Computed values

1. YTaMoW3 (R3m): r2SCAN (remark: doubtful: it includes the strain energy of another functional's geometry) ΔE_mix vs. F-43m YTaW4 and F-43m YTaMo4 3.432 meV/atom